Simulation summary

| formula | symmetry | system | theory | ionization energy [eV] | experimental value |
|---|---|---|---|---|---|
| GeSiO4 | P21/c | (010) surface, 4.4 Å film | r²SCAN | 9.1 | - |
| YNbO₄ | P2/c, #13 | (001) slab, 10.5 Å slab | SCAN | 7.5 | - |
| CuYOS | R3m | (11-20) surface, 9.5 Å film | GGA-PBEsol | 4.2 | - |
| InSb-I | - | (110) slab, 4.6 Å slab | LDA | 5.0 | ionisation energy = 4.77 eV (single crystal, (110) face, photoelectric threshold) |
| Au₂O₃ | Fdd2, #43 | (010) slab, 6.4 Å slab | r²SCAN | 6.7 | - |
| Ga₃PAs₂ | Imm2, #44 | (010) slab, 6.0 Å slab | GGA-PBE | 5.2 | - |
| ordered CdSe₀.₅Te₀.₅ | P3m1, #156 | (112̄0) slab, 6.7 Å slab | HSE06@PBE | 6.1 | - |
| CdHgZnTe₃ | P3m1, #156 | (112̄0) slab, 9.0 Å slab | PBE+D3(BJ) | 5.1 | - |
| wurtzite InN | P6₃mc, #186 | (112̄0) slab, 5.4 Å slab | GGA-PBE | 5.2 | - |
| GeSi7 | Cmm2 | (010) surface, 4.7 Å film, hydrogen-capped | GGA-PBE | 5.1 | - |
| TlAs | F4̄3m, #216 | (110) slab, 11.2 Å slab | GGA-PBEsol | 4.6 | - |
| ordered Hg₀.₅Zn₀.₅S | R3m, #160 | (112̄0) slab, 6.0 Å slab | HSE06@PBE | 6.6 | - |
| theta-Al₂O₃ | - | (001) slab, 16.4 Å slab | GGA-PBE | 6.8 | - |
| orthorhombic tridymite (SiO₂) | C222₁, #20 | (110) slab, 4.4 Å slab | HSE06@PBE | 9.7 | SiO2 (amorphous): ionisation energy = 9.4 eV |
| zinc-blende AlP | F-43m | (110) surface, 7.8 Å film | HSE | 6.3 | - |
| In2PAs | P3m1 | (11-20) surface, 6.3 Å film | revPBE | 5.2 | - |